Calculated properties

Formula  Symmetry  Case  Theory  Remark  Result
orthorhombic Hf0.5Zr0.5O2 slab between the (111) surfaces of two TiN electrodes, with a further 5.6 O atoms per square nanometre  -  O atom (bonded to 3 Ti at 2.18 to 2.19 Å and 2 Zr at 2.27 to 2.36 Å; 2.9 Å from the defect's centre; 1.3 Å outside the electrode's outer plane that the polarization points away from) at H on O's site (1.2 Å outside the electrode's outer plane that the polarization points away from) in a stack  LAK ΔSCF on r²SCAN geometries  atoms' shifts narrowly missed their lab check; one small model of the interface; the oxide has a head-to-head domain wall  O 1s binding energy shift with respect to the same atom without the defect 0.05 eV
chlorinated rutile TiO2(110), with 2.6 terminal Cl and 2.6 bridging Cl per nm²  -  surface Ti atom (bonded to 4 O and Cl, and to F of the adsorbate; 2.6 Å below the adsorbate-free surface's top heavy atom) beside reacted F2 (split into 2 × F (on Ti)), coverage 0.87 per nm²  r²SCAN on r²SCAN+rVV10 geometries  other products may be lower  Bader atomic charge q(Ti) in the electronic ground state 2.30 e
tetragonal (P42/nmc) ZrO2 with Ca on 6.25% of the cation sites and compensating vacancies on 3.12% of the O sites  -  clamped to the polar phase's (001) plane at +2% biaxial strain, in its own lowest orientation, one quasi-random Zr30Ca2O62 cell  DFT (PBEsol)  the same calculation in r2SCAN+rVV10 missed its lab check; the tetragonal cell is distorted, and is tetragonal only on average  mean static k value at fixed strain 34.3; static κ normal to the film at fixed strain, in-plane fourfold axis 34.8; smallest principal static relative permittivity, strain-clamped 30.7; intermediate principal value of the clamped static dielectric tensor 32.4; maximum principal value of the clamped static dielectric tensor (constant strain) 39.7
β-silicon nitride  #176  C–Ti defect pair (C_Si–Ti_Si), total magnetization (μB): 1 for q = -1, 0 for q = -2, metastable minimum for q = -1  hybrid DFT (HSE06)  the spin is unsure; a lower electronic state was found; from an extrapolated curve; such barriers missed their lab check, and real ones can be far lower  classical barrier to hole trapping by the defect in charge state -2, from configuration-coordinate curves 1.30 eV